First-principles data

Q: What does HSE06 + spin-orbit coupling give for mobile electrons in monoclinic ordered BaTe0.5Se0.25S0.25 (P2/m, no. 10)?
A: The Seebeck coefficient at 900 K (doping 1e+18 per cm³) is -636 μV/K, the Seebeck coefficient at 900 K (doping 1e+19 per cm³) is -438 μV/K, the Seebeck coefficient at 900 K (doping 1e+20 per cm³) is -245 μV/K and the Seebeck coefficient at 900 K (doping 1e+21 per cm³) is -89 μV/K.